PET-OMAD-S (machine-learned potential) run on MoRh₆Sn (P4/mmm) finished: formation energy from the elements = -0.31 eV per atom
optB88-vdW run on SnAs2Te4 (R-3m) finished: calculated energy band gap = 0.16 eV